C(CH2CH3)CH2CH2CH2CH2CH2 ring adsorbed on Mo(321); RPBE//rev-vdW-DF2 (remark: the same calculation in rev-vdW-DF2 missed its lab check); formation energy relative to CH4(g) and H2(g): 7.05 eV
SiO2 (amorphous, dried, strained and exposed Si, free OH: 1.4/nm²), surface Si atom (bonded to 5 O; 2.0 Å below the adsorbate-free surface's top heavy atom) beside intact adsorbed BF3, 0.69 nm⁻² coverage; r2SCAN on r2SCAN+rVV10 geometries (remark: one small patch, and a learned potential made the glass; the surface is metastable, as it has a lower form; at best metastable, as a reacted form is lower); ground-state q_Bader(Si): 3.21 e; final-state Bader charge of Si, including the core-hole charge: 3.28 e
NiAl (Pm-3m), free-standing 4.05 nm thick (110) film, 20-layer slab at 300 K, current in the [001] direction, from site projections within atomic spheres; r2SCAN meta-GGA; percentage of ballistic conductance due to states more than 75% localized within 5 Å of the surface: 4 %
gaseous CS, name: carbon monosulfide; ωB97M-V//ωB97X-D3(BJ); vertical ionization energy: 11.52 eV; adiabatic IE: 11.46 eV
Ni2Ta9S6 (P-62m), r²SCAN geometry; PBEsol + Boltzmann transport with a constant mean free path (remark: the same calculation in r2SCAN missed its lab check; so anisotropic that a polycrystal's value can lie far from the mean); 295 K ordinary Hall coeff. (low field, B along a, − for electrons, + for holes): -1.39 ×10⁻¹⁰ m³/C; initial slope dρ_H/dB of the ordinary Hall resistivity at 295 K for B ∥ c (negative if electron-like): 19.3 ×10⁻¹⁰ m³/C; ordinary Hall effect (OHE) coefficient averaged over orientations at 295 K (weak field, negative for electrons): 5.51 ×10⁻¹⁰ m³/C
near-interfacial V_O in an amorphous ZrO2/Al2O3 bilayer, both layers amorphous, interface 1, depth 1.8 Å into a-ZrO2, 4 zirconium neighbors; HISS (remark: one site in one model; shallow levels aren't counted; a lower structure may be missing); equilibrium trap charge state with E_F at E_v of a-ZrO2: 2 e; stable defect charge for the Fermi level at the bottom of the conduction band of amorphous ZrO2: 0.00 e
Si-N bond scission by aqueous H3PO4 in Si(NH2)2F-NHSiH3 (a model cluster for Si3N4), microsolvated by 2 extra waters, 1 mol/L etchant, associative route; PBE0-D3(BJ)/SMD//B3LYP-D4 (remark: this method missed its lab check); ΔG_RC relative to isolated reactants (T = 25 °C): -7.3 kJ/mol; relative Gibbs energy of TS1 (Si-O formation, 25 °C, separated reactants taken as zero): 2.8 kJ/mol; ΔG of the first intermediate (adduct) vs. separated reactants at 25 °C: -44.8 kJ/mol; G_rel of the 2nd TS (2 H transfers, T = 25 °C, zero at isolated reactants): -39.2 kJ/mol; relative free energy at 25 °C of the adduct formed as the second intermediate, with the sum of the isolated reactants set to zero: -65.8 kJ/mol; Gibbs energy ΔG of transition state 3 (silicon–oxygen bond formation) at 25 °C with respect to the reactants at infinite separation: -42.7 kJ/mol
gas-phase dissociative electron attachment e⁻ + InCl(NMe3) → In(NMe3)⁻ + Cl; B2GP-PLYP-D3(BJ)//ωB97X-D3(BJ) (remark: not checked against measurements); thermochemical threshold E_th(0 K): 4.61 eV
the reaction IrCl(CO)3* + Si(CH3)3* → Ir(CO)3* + SiCl(CH3)3* on Ir(111); harmonic transition-state theory on optB88-vdW//rev-vdW-DF2 (remark: the same calculation in rev-vdW-DF2 missed its lab check on barriers); base-10 logarithm of the per-site forward rate constant in s⁻¹ at 200 °C and unit coverages: -1.1; base-10 logarithm of the per-site forward rate constant in s⁻¹ at 300 °C and unit coverages: 1.4; base-10 logarithm of the per-site forward rate constant in s⁻¹ at 400 °C and unit coverages: 3.1; base-10 logarithm of the per-site reverse rate constant in s⁻¹ at 300 °C and unit coverages: 4.2
aqueous cleavage of the Si-C bond of Si(OH)3-CH2SiH3 (a cluster model of SiC or SiCO) by water (helped by NH3), microsolvated by 3 extra waters, 1 mol/L etchant, associative route; ωB97M-V/C-PCM//B3LYP-D4 (remark: this method missed its lab check); ΔG_RC relative to isolated reactants (T = 25 °C): 22.7 kJ/mol; ΔG at 25 °C from the separated reactants to the first transition state (Si–O bond formation with hydrogen transfer): 70.2 kJ/mol; ΔG(separated reactants → intermediate adduct) at 25 °C: 63.2 kJ/mol; G(TS2) − ΣG(isolated reactants) for Si–C bond breaking with H transfer at 25 °C: 135.5 kJ/mol; ΔG_PC relative to isolated reactants (T = 25 °C): -70.9 kJ/mol
Zr (P63/mmc), Ag_i migration; optB86b-vdW on r2SCAN geometries (remark: not checked against measurements; activation energies built on it missed their lab check); energy barrier for migration parallel to [001]: 0.22 eV; activation energy for migration in three dimensions: 0.23 eV
B4 ZnO, Cu substitutional on Zn, charge 0, spin 1/2, about Cs symmetry, nucleus: O with 3 Zn at 1.96 to 1.97 Å and 1 Cu at 2.01 Å, 2.01 Å from the atom with the most spin; HSE06 hybrid DFT (remark: its structure isn't quite that of the measured centre); PAW-sphere p spin population of the atom: 0.017 electrons
H-covered 4H-SiC(000-1), reaction H* + H* → H2(g) (recombinative desorption) at two neighbouring top atoms (C-H and C-H), 0.98 nm² cell; RPBE//r2SCAN+rVV10 (remark: not checked against measurements; its electronic state is in doubt); E_rxn, adsorbed final state, no desorption: 3.96 eV; energy cost of desorbing the gaseous product from the surface: -0.03 eV
gaseous SiEtF, name: ethylfluorosilicon; ωB97M-V//ωB97X-D3(BJ); energy change on structural relaxation of the cation after vertical ionization: -0.30 eV; E(anion, optimized) − E(anion, neutral geometry): -0.13 eV
rock salt-type Al0.75Sc0.25N:Lu (8.33% of cations), zero pressure, one Al32Sc12Lu4N48 SQS; r2SCAN+rVV10; effective coordination number around Al: 5.8; mean bond length around Al: 2.075 Å; effective coordination number around Sc: 5.9; mean bond length around Sc: 2.170 Å; effective coordination number around Lu: 5.9; mean bond length around Lu: 2.219 Å
gallium zinc oxide (amorphous, 1 Ga per 2 Zn), Ga atom (bonded to 4 O; 3.66 Å from the defect) at interstitial H (charge -1; as H on metal; nearest metals Zn at 1.7 Å, Zn at 1.7 Å, Zn at 2.6 Å, Ga at 2.6 Å and Zn at 3.4 Å); r2SCAN meta-GGA (remark: such values missed their lab check; a learned potential made the glass; usually not the lowest form at this charge); nuclear quadrupole coupling constant C_Q of ⁷¹Ga: 28.9 MHz; asymmetry η_Q of the quadrupole coupling tensor: 0.41
amorphous Ta2O5 with 4.7 OH per nm², reaction Ru(dmbd)(CO)3 → Ru(dmbd)(CO)2* + CO (Ru(dmbd)(CO)3 = tricarbonyl(2,3-dimethylbutadiene)ruthenium), 1.27 nm² cell, gas at 10 Pa; transition-state theory on optB88-vdW//r2SCAN+rVV10 (remark: not checked against measurements; one patch of a glass that a learned potential made; other bonds change too; the slab has a lower form); k_B T² d ln k_des/dT for the gaseous product at 250 °C: 0.23 eV; log10(k_des/s⁻¹) of the gaseous product at 250 °C: 11.9
formation of [Sn(C3H4N2)(OH)(H2O)]⁺ from [Sn(H2O)5]²⁺ and C3H3N2⁻ with release of 3 H2O in aqueous solution, ligand, in any protonation state: imidazole; ωB97M-V/C-PCM//B3LYP-D4 with no outer waters (remark: the same calculation in ωB97M-V/SMD missed its lab check); lg K for complex formation at 25 °C: 28.2
gaseous ReO3⁺, singlet, cation of: rhenium trioxide; ωB97X-D3(BJ); ZPVE: 0.271 eV
an uncharged 180° domain wall in an SnS-type monolayer of GeSe, started on a row with an upper metal, two walls per 10 cells; r2SCAN+rVV10 (remark: not checked against measurements; the wall may be at a saddle, and functionals differ widely); domain wall energy (negative if stripe domains are favored): 177.60 meV/Å; wall width (from the steepest gradient between rows): 4.4 Å; maximum polar displacement between domain walls normalized to the single-domain value: 1.06
face-centered cubic Rh, V_Rh-mediated Nb_Rh diffusion, path: the lowest for long-range travel; GGA-PBEsol (remark: a rival form or path lies close; this method missed its lab check); migration volume ΔV_m = ∂E_m/∂P: 2.8 Å^3; strain derivative of the migration barrier for biaxial strain in the (111) plane (tensile positive), minimum over orientations: -99 meV/%; dE_m/dε for in-plane biaxial strain, (111) plane (ε > 0 in tension, max. over orientations): -55 meV/%; smallest signed change in migration barrier per unit tensile strain over all orientations, uniaxial stress along [100]: -141 meV/%; highest change in migration barrier per unit tensile strain over all orientations, uniaxial stress along [100]: 55 meV/%
the gas-phase dissociative ionization e⁻ + NbOBr → NbBr⁺ + O + 2 e⁻; CCSD(T)//ωB97X-D3(BJ) (remark: not checked against measurements; some of this molecule's thresholds have a large triples correction); thermochemical threshold E_th(0 K): 14.75 eV
Si(100) (2×1) reconstructed surface with every dimer atom capped by one H, reaction Si-H* + SiHCl3 → Si-SiHCl2* + HCl, simulation cell cross-section 1.18 nm²; r2SCAN+rVV10; length of the new Si-Si bond in the product: 2.34 Å
aqueous conversion of [ZrF(OH)2(H2O)4]⁺ (pentagonal bipyramidal, singlet) to [ZrF(OH)2(H2O)5]⁺ (dodecahedral, singlet), mass-balanced with liquid-phase water; ωB97M-V/SMD//B3LYP-D4 with 12 explicit outer waters and a learned potential's vibrations (remark: not checked against measurements; unsure by about 10 kJ/mol); ΔG°(25 °C): 6.0 kJ/mol